First-principles data

- PtS2(0001) (P-3m1) on top of GaS(0001) (P63/mmc): r2SCAN+rVV10 work of separation 0.31 J/m², shortest distance across 3.57 Å, interface dipole 0.21 eV
- Li2Se(111) (Fm-3m) on top of Bi2Ti4O11(100) (C2/c): r2SCAN+rVV10 work of separation 0.44 J/m², shortest distance across 1.81 Å, interface dipole -0.05 eV